DFT results

Zn4Sc5Mg(101) surface [P4/mmm], 9.7 Å thick layer by vdW-DF-cx (remark: doubtful: it includes the strain energy of another functional's geometry) -> surface energy σ 1.61 J m⁻²
CaIrGaAl [C2/m] by GGA-PBEsol -> bulk modulus B 63 GPa
Zn4HgSSe4 [R3m] by r²SCAN -> lattice constant a 4.023 Å, lattice parameter c 49.88 Å
PdAuSb2 [P-3m1], (10-10) surface, 3.7 Å film by r²SCAN -> E_vac − E_F 4.96 eV
AgYMg4 [Pmma] by PET-MAD-S 1.6 (machine-learned potential) -> mean atomic volume 23.3 A^3/atom
GeCr2VSe6 [R3] by BEEF-vdW -> magnetization M 0.73 μB per atom
CoLaAs2(100) surface [P4/nmm], 11.7 Å thick layer by PET-OMat-S (machine-learned potential) -> surface energy σ 0.79 J m⁻²
Al2Gd2SrO7 [I4/mmm], neutral point defect V_Sr, calculated in a cell of 48 atoms by HISS (remark: doubtful) -> calculated largest eigenvalue gap in the neighborhood of the Fermi level 5.418 eV, calculated ε(lowest unoccupied) − ε(highest occupied) 0.238 eV, total spin moment per cell 54 μB, largest on-site spin moment 6.930 μB